Calculated properties

Calculations on the dissociation of adsorbed H2O into adsorbed OH and H on Mo(321) with r²SCAN+rVV10//rev-vdW-DF2 (remark: not checked against measurements) yield a ΔE_rxn (species adsorbed separately) of -1.91 eV.
Calculations on the reaction [C5H9O2]* + HfCp(NMe2)3 → NMe2* + [C5H9O2]Hf(C5H5)(NMe2)2* (HfCp(NMe2)3 = (cyclopentadienyl)tris(dimethylamido)hafnium) at a full inhibitor layer of pivalic acid (bound by tBuCOOH + OH* → C5H9O2* + H2O; 3.3 per nm²), less one molecule per cell, on a-HfO2 (6.7 OH/nm²) (surface cell area 1.19 nm²) with optB88-vdW//r²SCAN+rVV10 (remark: not checked against measurements; a product has no bond to the surface, and might desorb; one patch of a glass that a learned potential made) yield a reaction energy from the separated reactants to the adsorbed products of -1.20 eV.
With HSE06-D3(BJ)//r²SCAN+rVV10, we obtain for the reaction N-H* + Ru(C6H6)(chd) → N-Ru(chd)(C6H6·H)* (Ru(C6H6)(chd) = (benzene)(1,3-cyclohexadiene)ruthenium) on AlN(0001), with NH2 on three in four of the top Al atoms and NH3 on the rest (1.00 nm² cell) (remark: not checked against measurements; the polar slab has an unscreened field) a reaction energy from the separated reactants to the adsorbed products of 2.06 eV.
With rev-vdW-DF2//r²SCAN+rVV10, we obtain for the reaction NH2* + aniline → NHPh* + NH3 on α-cristobalite SiO2(101) with a surface NH2 density of 4.9 nm⁻² (surface cell area 1.63 nm²) (remark: not checked against measurements; the slab has a lower form; the surface is metastable, as it has a lower form) a reaction energy from the separated reactants to the adsorbed products of -0.60 eV, a ΔE_rxn (separated reactants → separated products) of -0.20 eV and a reaction energy for desorption of the gaseous product of 0.40 eV.
Calculations on Al(N(CH3)2)2(Cp)* → Al(N(CH3)2)(Cp)* + N(CH3)2* on the Al/Rh-terminated RhAl(110) surface with optB88-vdW//rev-vdW-DF2 (remark: this method puts whole depositions too far uphill) yield a ΔE_rxn (species adsorbed separately) of -0.18 eV.
Calculations on CH3OH(ads) → CH3(ads) + OH(ads) on mixed-terminated (Ni/Si) NiSi(111) with rev-vdW-DF2 (remark: not checked against measurements) yield a ΔE_rxn (species adsorbed separately) of -2.18 eV.
With optB88-vdW//rev-vdW-DF2, we obtain for the reaction Co(iPr-dad)* → Co* + iPr-dad* on Co/Si-terminated CoSi(100) (iPr-dad: 1,4-diisopropyl-1,4-diazabutadiene) (remark: this method puts whole depositions too far uphill) a ΔE_rxn (species adsorbed separately) of 0.86 eV.
With optB88-vdW//rev-vdW-DF2, we obtain for the reaction chain-C6* → 2 CCC* on Al-terminated γ-TiAl(110) (chain-C6: a chain of bare carbon atoms) (remark: not checked against measurements) a ΔE_rxn (species adsorbed separately) of -0.48 eV.